Calculated properties

formula	space group	case	functional	result
YZrPt2	P4/mmm	-	PBEsol	density of electronic states g(E) within roughly 0.2 eV on either side of the Fermi level 0.876 states/eV per atom; average band velocity magnitude at EF 4.546 10⁵ m/s; VRH shear modulus G 36.33 GPa; Hill Young's modulus EH 100.1 GPa; c11 183.0 GPa; c12 118.8 GPa
Cu4AgAl5	P4/mmm	+2.4% uniaxial strain along [110], other dimensions held	r2SCAN+SOC	density of electronic states g(E) within roughly 0.2 eV on either side of the Fermi level 0.292 states/eV per atom
MoSi2	Cmcm	-	OFR2	density of electronic states g(E) within roughly 0.2 eV on either side of the Fermi level 0.381 states/eV per atom
TaNiGa	Cmcm	-3% biaxial (010) strain at constant perpendicular cell length	r2SCAN	density of electronic states g(E) within roughly 0.2 eV on either side of the Fermi level 0.387 states/eV per atom; avg. in-plane stress (+ = tension) -14.30 GPa
NbGe2	I4/mmm	+1.5% biaxial (001) strain at constant perpendicular cell length	HISS	density of electronic states g(E) within roughly 0.2 eV on either side of the Fermi level 0.245 states/eV per atom; average band velocity magnitude at EF 8.913 10⁵ m/s; E_strain 9.005 meV/atom; avg. in-plane stress (+ = tension) 5.906 GPa
ZrAuCuIn	F-43m	-	WC	density of electronic states g(E) within roughly 0.2 eV on either side of the Fermi level 0.368 states/eV per atom
V2Cu3Ni3	Pmmm	[010] axis strained uniaxially by +1.2%	PBEsol	density of electronic states g(E) within roughly 0.2 eV on either side of the Fermi level 1.286 states/eV per atom; DOS spin polarization near EF 77.64 %; maximum local spin moment 1.595 μB; E_strain 0.349 meV/atom; σ_uniaxial (tensile > 0) 0.968 GPa
Ti2GaN MAX phase	-	[1-100] axis strained uniaxially by -0.8%	MS1	density of electronic states g(E) within roughly 0.2 eV on either side of the Fermi level 0.385 states/eV per atom
ZrWTi2Si4	Pmmm	-	WC+SOC	density of electronic states g(E) within roughly 0.2 eV on either side of the Fermi level 0.642 states/eV per atom
OsPt6Ni	P4/mmm	-	HSE06	density of electronic states g(E) within roughly 0.2 eV on either side of the Fermi level 0.602 states/eV per atom; DOS spin polarization near EF -7.04 %; maximum local spin moment 0.994 μB
Pt2AgIn4	R-3m	on the lattice of Ni2AgIn4	HISS	density of electronic states g(E) within roughly 0.2 eV on either side of the Fermi level 0.320 states/eV per atom
CeSF	P63/mmc	-	TM	density of electronic states g(E) within roughly 0.2 eV on either side of the Fermi level 1.277 states/eV per atom; DOS spin polarization near EF 98.67 %; maximum local spin moment 0.956 μB